DFT results

Calculations on Ca2 Ni1 Rh1 [R3m] with r2SCAN+rVV10 yield a states at the Fermi level per eV per atom of its element (Ca 3d) of 0.28, a states at the Fermi level per eV per atom of its element (Ni 3d) of 1.46 and a states at the Fermi level per eV per atom of its element (Rh 4d) of 1.13. Calculations on Al2 Fe1 Mn1 [Cmmm] with r²SCAN yield a states at the Fermi level per eV per atom of its element (Mn 3d) of 0.47, a states at the Fermi level per eV per atom of its element (Fe 3d) of 0.52 and a states at the Fermi level per eV per atom of its element (Al 3p) of 0.20. Calculations on Cr2Fe3Al3 [Immm] with r²SCAN yield a states at the Fermi level per eV per atom of its element (Cr 3d) of 0.46, a states at the Fermi level per eV per atom of its element (Fe 3d) of 0.91 and a states at the Fermi level per eV per atom of its element (Al 3p) of 0.096. With r²SCAN, we obtain for Gd1 Li8 O6 [R3̄] a states at the Fermi level per eV per atom of its element (Gd 5d) of 0.017, a states at the Fermi level per eV per atom of its element (Gd 4f) of 0.85 and a states at the Fermi level per eV per atom of its element (O 2p) of 1.06. Calculations on Cu2 In1 Sc2 [P4₂/mnm] with r²SCAN yield a states at the Fermi level per eV per atom of its element (Sc 3d) of 1.15, a states at the Fermi level per eV per atom of its element (Cu 3d) of 0.092, a states at the Fermi level per eV per atom of its element (In 5s) of 0.023 and a states at the Fermi level per eV per atom of its element (In 5p) of 0.44. Calculations on Nd1 Pt1 Sn1 [P6̄2m] with r²SCAN yield a states at the Fermi level per eV per atom of its element (Nd 5d) of 0.38, a states at the Fermi level per eV per atom of its element (Pt 5d) of 0.14, a states at the Fermi level per eV per atom of its element (Sn 5s) of 0.029 and a states at the Fermi level per eV per atom of its element (Sn 5p) of 0.16. Calculations on Ti5SiSb3 [P63/mcm] with r²SCAN yield a states at the Fermi level per eV per atom of its element (Ti 3d) of 0.80, a states at the Fermi level per eV per atom of its element (Si 3p) of 0.062, a states at the Fermi level per eV per atom of its element (Sb 5s) of 0.006 and a states at the Fermi level per eV per atom of its element (Sb 5p) of 0.058. With r²SCAN, we obtain for MgTi4S8 [R-3m] a states at the Fermi level per eV per atom of its element (Ti 3d) of 1.06 and a states at the Fermi level per eV per atom of its element (S 3p) of 0.086.